Crystal	Space group	Functional	Lattice parameter a [Å]	Unit-cell edge length c [Å]	ρ [g/cm3]	Average nearest-neighbor distance ⟨d_NN⟩ [Å]	Average Si nearest-neighbor distance [Å]
Mg3Si2	P4/mbm, no. 127	DFT (r2SCAN)	6.860	4.029	2.261	2.604	2.330